Simulation summary

- In-Ga-O in the amorphous phase (In:Ga at. ratio 1:2), O atom (of a hydroxyl; neighbours Ga at 1.86 Å (which has 5 O), In at 2.28 Å (5 O); H at 0.973 Å; 0.97 Å from the defect) at interstitial H (charge +1; as a hydroxyl; nearest metals Ga at 2.5 Å, In at 2.9 Å, In at 2.9 Å, Ga at 3.0 Å and Ga at 3.2 Å): r²SCAN (remark: not checked against measurements; a learned potential made the glass; the structure isn't a minimum in HSE06; without the cell's charged background, about 0.2 eV higher per unit of positive charge; with the core hole its sign may differ) initial-state oxygen 1s core-electron binding energy minus its mean value in the film without defects 0.80 eV, ΔE_B(O 1s, initial state) with respect to the same site in the defect-free cell 0.82 eV
- amorphous 2:1:2 indium-gallium-zinc oxide, O atom (bonded to 1 In, 1 Ga and 1 Zn; 3.17 Å from the defect) at interstitial H (charge +1; as a hydroxyl; nearest metals Zn at 2.4 Å, Zn at 2.5 Å, Zn at 2.5 Å, In at 2.6 Å and In at 3.0 Å): r²SCAN (remark: not checked against measurements; a learned potential made the glass; includes a lasting rearrangement of the glass; without the cell's charged background, about 0.2 eV higher per unit of positive charge; with the core hole its sign may differ) initial-state oxygen 1s core-electron binding energy minus its mean value in the film without defects -0.62 eV, ΔE_B(O 1s, initial state) with respect to the same site in the defect-free cell -0.43 eV
- In-Ga-O in the amorphous phase (In:Ga at. ratio 1:5), O atom (bonded to 1 In and 2 Ga; 3.62 Å from the defect) at an O vacancy (charge +2; the missing O was bonded to 2 Ga; nearest metals Ga at 2.7 Å, Ga at 2.7 Å, Ga at 2.9 Å, Ga at 2.9 Å and Ga at 3.4 Å): r²SCAN (remark: not checked against measurements; a learned potential made the glass; includes a lasting rearrangement of the glass; without the cell's charged background, about 0.2 eV higher per unit of positive charge; with the core hole its sign may differ) initial-state oxygen 1s core-electron binding energy minus its mean value in the film without defects -0.03 eV, ΔE_B(O 1s, initial state) with respect to the same site in the defect-free cell -0.24 eV
- amorphous form of InGaZnO4, O atom (bonded to 1 In, 1 Ga and 1 Zn; 2.84 Å from the defect) at an O vacancy with one H 3.5 Å away (charge -1; as H on metal; the missing O was bonded to 3 In and 1 Zn; the metals nearest to the vacant site are Zn at 1.5 Å, Zn at 1.7 Å, Zn at 1.8 Å, Zn at 2.4 Å and Zn at 3.2 Å): r²SCAN (remark: not checked against measurements; a learned potential made the glass; metals trap two of the electrons, and in HSE06 such forms are almost never as stable as charge +1; includes a lasting rearrangement of the glass; without the cell's charged background, about 0.2 eV higher per unit of positive charge; with the core hole its sign may differ) initial-state oxygen 1s core-electron binding energy minus its mean value in the film without defects -0.47 eV, ΔE_B(O 1s, initial state) with respect to the same site in the defect-free cell -0.09 eV
- amorphous form of Ga2O3, O atom (bonded to 3 Ga; 2.83 Å from the defect) at an O vacancy holding one H (charge +1; as H on metal; the missing O was bonded to 3 Ga; nearest metals Ga at 1.8 Å, Ga at 2.2 Å, Ga at 2.3 Å, Ga at 3.1 Å and Ga at 3.6 Å): r²SCAN (remark: not checked against measurements; a learned potential made the glass; without the cell's charged background, about 0.2 eV higher per unit of positive charge; with the core hole its sign may differ) initial-state oxygen 1s core-electron binding energy minus its mean value in the film without defects -0.14 eV, ΔE_B(O 1s, initial state) with respect to the same site in the defect-free cell 0.01 eV
- Ga-Zn-O in the amorphous phase (Ga:Zn at. ratio 2:1), O atom (bonded to 2 Ga and 2 Zn; 3.01 Å from the defect) at an O vacancy (charge 0; the missing O was bonded to 2 Ga and 1 Zn; nearest metals Ga at 1.5 Å, Ga at 1.6 Å, Zn at 1.6 Å, Zn at 3.7 Å and Ga at 3.8 Å): r²SCAN (remark: not checked against measurements; a learned potential made the glass; with the core hole its sign may differ) initial-state oxygen 1s core-electron binding energy minus its mean value in the film without defects 0.36 eV, ΔE_B(O 1s, initial state) with respect to the same site in the defect-free cell 0.03 eV
- amorphous 2:3:1 indium-gallium-zinc oxide, O atom (bonded to 1 In and 2 Ga; 3.39 Å from the defect) at an O vacancy with one H 2.9 Å away (charge -1; as H on metal; the missing O was bonded to 1 In and 2 Ga; the metals nearest to the vacant site are Ga at 1.4 Å, Ga at 1.6 Å, In at 2.2 Å, Ga at 2.8 Å and Ga at 3.5 Å): r²SCAN (remark: not checked against measurements; a learned potential made the glass; metals trap two of the electrons, and in HSE06 such forms are almost never as stable as charge +1; without the cell's charged background, about 0.2 eV higher per unit of positive charge; with the core hole its sign may differ) initial-state oxygen 1s core-electron binding energy minus its mean value in the film without defects 0.17 eV, ΔE_B(O 1s, initial state) with respect to the same site in the defect-free cell 0.00 eV
- amorphous In-Ga oxide (In:Ga = 2:1), O atom (bonded to 2 In and 2 Ga; 3.40 Å from the defect) at an O vacancy (charge 0; the missing O was bonded to 2 In and 1 Ga; nearest metals Ga at 1.6 Å, In at 2.0 Å, In at 2.6 Å, In at 3.1 Å and In at 3.4 Å): r²SCAN (remark: not checked against measurements; a learned potential made the glass; with the core hole its sign may differ) initial-state oxygen 1s core-electron binding energy minus its mean value in the film without defects 0.67 eV, ΔE_B(O 1s, initial state) with respect to the same site in the defect-free cell 0.20 eV
- amorphous 5:1:6 indium-gallium-zinc oxide, O atom (bonded to 2 In and 1 Zn; 3.96 Å from the defect) at an O vacancy (charge 0; the missing O was bonded to 2 In and 2 Zn; nearest metals In at 1.8 Å, In at 1.9 Å, Zn at 2.0 Å, Zn at 2.6 Å and Ga at 3.7 Å): r²SCAN (remark: not checked against measurements; a learned potential made the glass; with the core hole its sign may differ) initial-state oxygen 1s core-electron binding energy minus its mean value in the film without defects -0.05 eV, ΔE_B(O 1s, initial state) with respect to the same site in the defect-free cell -0.11 eV
- amorphous In-Zn oxide (In:Zn = 5:1), O atom (bonded to 4 In; 3.71 Å from the defect) at interstitial H (charge -1; as H on metal; nearest metals In at 1.8 Å, In at 2.3 Å, In at 2.4 Å, In at 3.6 Å and In at 3.7 Å): r²SCAN (remark: not checked against measurements; a learned potential made the glass; usually not the lowest form at this charge; includes a lasting rearrangement of the glass; without the cell's charged background, about 0.2 eV higher per unit of positive charge; with the core hole its sign may differ) initial-state oxygen 1s core-electron binding energy minus its mean value in the film without defects 0.25 eV, ΔE_B(O 1s, initial state) with respect to the same site in the defect-free cell 0.26 eV
- In-Zn-O in the amorphous phase (In:Zn at. ratio 2:1), O atom (bonded to 4 In; 3.65 Å from the defect) at interstitial H (charge +1; as a hydroxyl; nearest metals Zn at 2.4 Å, In at 2.6 Å, Zn at 2.8 Å, In at 2.9 Å and In at 2.9 Å): r²SCAN (remark: not checked against measurements; a learned potential made the glass; without the cell's charged background, about 0.2 eV higher per unit of positive charge; with the core hole its sign may differ) initial-state oxygen 1s core-electron binding energy minus its mean value in the film without defects -0.43 eV, ΔE_B(O 1s, initial state) with respect to the same site in the defect-free cell 0.09 eV
- amorphous 3:1:2 indium-gallium-zinc oxide, O atom (bonded to 3 In and 1 Ga; 3.07 Å from the defect) at an O vacancy holding one H (charge +1; as H on metal; the missing O was bonded to 1 In and 2 Zn; nearest metals Zn at 1.9 Å, Zn at 2.0 Å, In at 2.1 Å, In at 3.3 Å and Ga at 3.4 Å): r²SCAN (remark: not checked against measurements; a learned potential made the glass; without the cell's charged background, about 0.2 eV higher per unit of positive charge; with the core hole its sign may differ) initial-state oxygen 1s core-electron binding energy minus its mean value in the film without defects 0.63 eV, ΔE_B(O 1s, initial state) with respect to the same site in the defect-free cell 0.23 eV